First-principles data

BaMo6Te3S3 (P-6) by r2SCAN+rVV10 → electrons per atom (filled shells, Te 5p) 4.5, band centre from the Fermi level (filled shells, Te 5p) -3.42 eV, electrons per atom (filled shells, S 3p) 4.6, band centre from the Fermi level (filled shells, S 3p) -4.46 eV
Ba2GeS4 (Pnma) by r2SCAN+rVV10 → electrons per atom (filled shells, Ba 5p) 6.0, band centre from the valence band top (filled shells, Ba 5p) -12.11 eV, electrons per atom (filled shells, Ge 4s) 1.1, band centre from the valence band top (filled shells, Ge 4s) -10.11 eV, electrons per atom (filled shells, Ge 4p) 2.3, electrons per atom (filled shells, S 3p) 5.0
C7H4AsF7N4S3 (P-1) by r2SCAN+rVV10 → electrons per atom (filled shells, As 4p) 0.9, band centre from the valence band top (filled shells, As 4p) -7.28 eV, electrons per atom (filled shells, N 2p) 3.4, band centre from the valence band top (filled shells, N 2p) -3.77 eV, electrons per atom (filled shells, S 3p) 2.7, band centre from the valence band top (filled shells, S 3p) -4.63 eV
rocksalt mercury polonide by r2SCAN+rVV10 → electrons per atom (filled shells, Hg 5d) 9.9, band centre from the Fermi level (filled shells, Hg 5d) -7.14 eV, electrons per atom (filled shells, Po 6p) 4.6, band centre from the Fermi level (filled shells, Po 6p) -2.49 eV
C6H5AgN2O2S (P212121) by r2SCAN+rVV10 → electrons per atom (filled shells, N 2p) 3.4, band centre from the valence band top (filled shells, N 2p) -4.73 eV, electrons per atom (filled shells, H 1s) 0.6, band centre from the valence band top (filled shells, H 1s) -6.43 eV, electrons per atom (filled shells, S 3p) 3.8, band centre from the valence band top (filled shells, S 3p) -3.69 eV
Au4In3 (I4/mmm) by DFT-r2SCAN → electrons per atom (filled shells, Au 5d) 9.7, band centre from the Fermi level (filled shells, Au 5d) -4.67 eV, electrons per atom (filled shells, In 5s) 1.3, band centre from the Fermi level (filled shells, In 5s) -5.59 eV, electrons per atom (filled shells, In 5p) 2.1, band centre from the Fermi level (filled shells, In 5p) -4.02 eV
Bi2TaO5F (Pca21) by DFT-r2SCAN → electrons per atom (filled shells, Bi 6s) 1.8, band centre from the valence band top (filled shells, Bi 6s) -8.45 eV, electrons per atom (filled shells, Bi 6p) 1.3, band centre from the valence band top (filled shells, Bi 6p) -3.84 eV, electrons per atom (filled shells, Ta 5d) 2.3, band centre from the valence band top (filled shells, Ta 5d) -3.89 eV
C8H7IO (Cc) by r2SCAN+rVV10 → electrons per atom (filled shells, I 5p) 4.9, band centre from the valence band top (filled shells, I 5p) -1.27 eV
Sn2O(SO4) (tin(II) oxysulfate) (P-421c) by DFT-r2SCAN → electrons per atom (filled shells, Sn 5s) 1.7, band centre from the valence band top (filled shells, Sn 5s) -3.38 eV, electrons per atom (filled shells, Sn 5p) 1.1, band centre from the valence band top (filled shells, Sn 5p) -2.99 eV, electrons per atom (filled shells, S 3p) 1.2, band centre from the valence band top (filled shells, S 3p) -7.16 eV
C2O5F2 (P41212) by r2SCAN+rVV10 → electrons per atom (filled shells, C 2p) 1.4, band centre from the valence band top (filled shells, C 2p) -5.73 eV, electrons per atom (filled shells, O 2p) 4.2, band centre from the valence band top (filled shells, O 2p) -3.09 eV, electrons per atom (filled shells, F 2p) 5.3, band centre from the valence band top (filled shells, F 2p) -4.66 eV
PbUF6 (Fm-3m) by r2SCAN+U → electrons per atom (filled shells, Pb 6s) 1.9, band centre from the valence band top (filled shells, Pb 6s) -6.39 eV, electrons per atom (filled shells, Pb 6p) 0.6, band centre from the valence band top (filled shells, Pb 6p) -5.79 eV, electrons per atom (filled shells, U 6d) 1.1, band centre from the valence band top (filled shells, U 6d) -5.50 eV
Ni2CuGa (P4/mmm) by DFT-r2SCAN → electrons per atom (filled shells, Ga 4p) 2.5, band centre from the Fermi level (filled shells, Ga 4p) -4.36 eV
lecontite (NH4NaSO4·2H2O) by r2SCAN+rVV10 → electrons per atom (filled shells, N 2p) 4.2, band centre from the valence band top (filled shells, N 2p) -6.65 eV, electrons per atom (filled shells, H 1s) 0.4, band centre from the valence band top (filled shells, H 1s) -6.75 eV, electrons per atom (filled shells, S 3p) 1.2, band centre from the valence band top (filled shells, S 3p) -5.61 eV
YZr5In6 (Immm) by DFT-r2SCAN → electrons per atom (filled shells, In 5p) 2.3, band centre from the Fermi level (filled shells, In 5p) -2.68 eV
La3Au2Al7 (R-3m) by DFT-r2SCAN → electrons per atom (filled shells, La 5d) 2.3, band centre from the Fermi level (filled shells, La 5d) -2.12 eV, electrons per atom (filled shells, La 4f) 0.2, band centre from the Fermi level (filled shells, La 4f) -1.50 eV, electrons per atom (filled shells, Au 5d) 9.6, band centre from the Fermi level (filled shells, Au 5d) -5.56 eV
Sr5Co2N4 (P4/ncc) by DFT-r2SCAN → electrons per atom (filled shells, Co 3d) 7.6, band centre from the valence band top (filled shells, Co 3d) -1.72 eV, electrons per atom (filled shells, N 2p) 4.7, band centre from the valence band top (filled shells, N 2p) -2.20 eV
Tl3OBr (P63/mmc) by r2SCAN+rVV10 → electrons per atom (filled shells, Tl 6s) 1.7, band centre from the valence band top (filled shells, Tl 6s) -4.21 eV, electrons per atom (filled shells, Tl 6p) 0.8, band centre from the valence band top (filled shells, Tl 6p) -3.32 eV, electrons per atom (filled shells, O 2p) 4.9, band centre from the valence band top (filled shells, O 2p) -2.22 eV
RbNiNpS4 (P21/m) by DFT-r2SCAN → electrons per atom (filled shells, Rb 4p) 6.0, band centre from the valence band top (filled shells, Rb 4p) -10.57 eV, electrons per atom (filled shells, Ni 3d) 8.5, band centre from the valence band top (filled shells, Ni 3d) -2.45 eV, electrons per atom (filled shells, Np 6d) 2.4, electrons per atom (filled shells, Np 5f) 3.9
Cs3Sr2NpSe6 (C2/m) by r2SCAN+rVV10 → electrons per atom (filled shells, Cs 5p) 6.0, band centre from the valence band top (filled shells, Cs 5p) -8.16 eV, electrons per atom (filled shells, Np 6d) 2.5, electrons per atom (filled shells, Np 5f) 3.9, band centre from the valence band top (filled shells, Np 5f) -0.87 eV, electrons per atom (filled shells, Se 4p) 5.0
C15H18N2O (P-1) by r2SCAN+rVV10 → electrons per atom (filled shells, N 2p) 3.7, band centre from the valence band top (filled shells, N 2p) -5.09 eV
Ti4NiIr (P4/mmm) by DFT-r2SCAN → electrons per atom (filled shells, Ti 3d) 2.9, band centre from the Fermi level (filled shells, Ti 3d) -1.67 eV, electrons per atom (filled shells, Ni 3d) 8.8, band centre from the Fermi level (filled shells, Ni 3d) -2.51 eV, electrons per atom (filled shells, Ir 5d) 8.0, band centre from the Fermi level (filled shells, Ir 5d) -3.72 eV
BaPt4Ga4 (P42/nmc) by DFT-r2SCAN → electrons per atom (filled shells, Ba 5p) 5.9, band centre from the Fermi level (filled shells, Ba 5p) -13.44 eV, electrons per atom (filled shells, Pt 5d) 9.1, band centre from the Fermi level (filled shells, Pt 5d) -3.35 eV, electrons per atom (filled shells, Ga 4s) 1.2, band centre from the Fermi level (filled shells, Ga 4s) -6.74 eV
PtAgAu2 (P4/mmm) by DFT-r2SCAN → electrons per atom (filled shells, Pt 5d) 9.2, band centre from the Fermi level (filled shells, Pt 5d) -2.54 eV, electrons per atom (filled shells, Ag 4d) 9.9, band centre from the Fermi level (filled shells, Ag 4d) -4.59 eV, electrons per atom (filled shells, Au 5d) 9.7, band centre from the Fermi level (filled shells, Au 5d) -4.32 eV
L21 Fe2TiGa by DFT-r2SCAN → electrons per atom (filled shells, Fe 3d) 6.7, band centre from the Fermi level (filled shells, Fe 3d) -2.65 eV, electrons per atom (filled shells, Ti 3d) 3.0, band centre from the Fermi level (filled shells, Ti 3d) -2.00 eV, electrons per atom (filled shells, Ga 4s) 1.2, band centre from the Fermi level (filled shells, Ga 4s) -7.55 eV